Calculated properties

OFR2 gives VTaNbC3 (Imm2) a near-Fermi-level density of states (DOS, window half-width ≈ 0.2 eV) of 0.453 states/eV per atom.

r²SCAN gives Sr2AuSb (R-3m) (on the lattice of Sr2AuAs) a near-Fermi-level density of states (DOS, window half-width ≈ 0.2 eV) of 0.261 states/eV per atom and a mean Fermi speed of 1.974 10⁵ m/s.

PBEsol gives NiGa (Cmcm) a near-Fermi-level density of states (DOS, window half-width ≈ 0.2 eV) of 0.455 states/eV per atom and a mean Fermi speed of 5.752 10⁵ m/s.

rev-vdW-DF2 predicts that gallane (Immm) has a near-Fermi-level density of states (DOS, window half-width ≈ 0.2 eV) of 0.177 states/eV per atom and a mean Fermi speed of 4.319 10⁵ m/s.